formula  space group  functional  unscreened plasma frequency [eV]  √⟨v_F²⟩ [×10⁵ m/s]  ρλ [×10⁻¹⁶ Ω m²]  smallest principal plasma frequency [eV]  ω_p,max [eV]  product of bulk resistivity and mean free path (ρ_0λ) along the optimal axis [×10⁻¹⁶ Ω m²]
Pt2Zn intermetallic  I4/mmm  r²SCAN  7.59  9.27  7.99  6.33  8.14  6.84
Li2Sr3In intermetallic  P-3m1  r²SCAN  2.05  2.88  36.6  2.00  2.08  35.4